Simulation summary

compound & space group & case & method & theoretical minimum vertical band gap [eV] \\
\hline
Ba$_{2}$Mg$_{3}$O$_{2}$Sb$_{2}$ & I4/mmm & using the Ba$_{2}$Mn$_{3}$Sb$_{2}$O$_{2}$ cell parameters & HSE & 1.482 \\
Pb$_{2}$SSnTe$_{2}$ & I4/mmm & at a pressure of 4.5 GPa & r2SCAN50 & 1.781 \\
ZnSiN$_{2}$ (zinc silicon nitride) & R3m & using the ZnGeN$_{2}$ cell parameters & HSE & 1.464 \\
scheelite-type F$_{4}$SrZn & - & - & AM05 & 5.207 \\